1. Rb4CdCl6 (space group R-3c), Na substituting for Rb (8-fold site), 1 in 16: HSE06 a-axis lattice constant 12.59 Å, c-axis lattice parameter 15.73 Å, ⟨d⟩ from the doped site to its 8 NNs 3.283 Å, per-atom volume change ΔV/V_0 -0.824 %
2. Nb4WC2N3 (space group P-6m2, No. 187), Mo_W, site fraction 1/4: r2SCAN a-axis lattice constant 2.967 Å, c-axis lattice parameter 14.37 Å, ⟨d⟩ from the doped site to its 6 NNs 2.175 Å, per-atom volume change ΔV/V_0 -0.053 %
3. ordered In0.6Ga0.4N (space group Imm2, No. 44): HSE06 a-axis lattice constant 3.371 Å, b lattice parameter 16.90 Å, c-axis lattice parameter 4.811 Å
4. PbSnRu2O6 (space group R3, No. 146), Cr_Ru (site 1 of 2), site fraction 1/6: r2SCAN a-axis lattice constant 5.471 Å, c-axis lattice parameter 14.09 Å, ⟨d⟩ from the doped site to its 6 NNs 2.030 Å, per-atom volume change ΔV/V_0 -0.841 %